Calculated properties

When ScAgTe2 (P-3m1) is calculated with GGA-PBEsol, the heat of formation is -0.78 eV atom⁻¹.

When Zr3TiN2 (Amm2) is calculated with PET-MAD-S 1.6 (machine-learned potential), the heat of formation is -1.41 eV atom⁻¹.

When MgSnTe2 (R-3m, No. 166) is calculated with BEEF-vdW, the heat of formation is -0.53 eV atom⁻¹.

We ran rVV10 on Cs2SnBr3ClI2 (Fmm2, No. 42) (remark: doubtful: it includes the strain energy of another functional's geometry) and found that its heat of formation is -1.47 eV atom⁻¹.

When Li4CaN2 (I4_1/amd, No. 141) is calculated with vdW-DF2, the heat of formation is -0.75 eV atom⁻¹.

When GaAl2Sb3 (Cmc2_1, No. 36) is calculated with r²SCAN, the heat of formation is -0.25 eV atom⁻¹.

When ZnAl2SnAs4 (I-42m, No. 121) is calculated with vdW-DF3-opt1, the heat of formation is -0.36 eV atom⁻¹.

We ran optB88-vdW on MgCdZn2Te4 (Amm2) and found that its heat of formation is -0.62 eV atom⁻¹.

We ran RPA@r2SCAN on Ti2Au (I4/mmm, No. 139) and found that its heat of formation is -0.36 eV atom⁻¹.

When Sc3GaO6 (P-3m1, No. 164) is calculated with r²SCAN, the heat of formation is -3.20 eV atom⁻¹.

We ran LDA on BaTa2O6 (barium metatantalate) (P-31m, No. 162) and found that its heat of formation is -3.33 eV atom⁻¹.

We ran TM on La3Y3Zn3AlIn2 (Imm2, No. 44) (remark: doubtful: it includes the strain energy of another functional's geometry) and found that its heat of formation is -0.38 eV atom⁻¹.